DFT results

Crystal & Symmetry & Functional & Calculated band gap [eV] \\
\hline
Zr5Co & P4/mmm, #123 & HSE06 hybrid DFT & 0.00 \\